Simulation summary

Sc4Ni2In3Si (Pm) was studied in r²SCAN, where its mean atomic volume equals 19 A^3/atom.